{"formula": "O-covered Mo(110) (0.50 ML, threefold sites, 2×1)", "case": "surface Mo atom (bonded to 2 O and 10 Mo, and to N of the adsorbate; 0.9 Å below the adsorbate-free surface's top heavy atom) beside intact adsorbed NMe3, surface concentration Γ = 0.89 nm⁻²", "xc": "r2SCAN ΔSCF on r2SCAN+rVV10 geometries", "remark": "its lab check passed, but had no case like this", "Mo 3d5/2 binding energy (referenced to the Fermi level, calibrated to one measured line) [eV]": 228.40, "Mo 3d5/2 binding energy shift relative to the substrate peak [eV]": 0.51, "initial-state contribution to the Mo 3d5/2 core-level shift relative to the substrate peak [eV]": 0.61, "screening component of the substrate-referenced molybdenum 3d5/2 binding-energy shift [eV]": -0.10}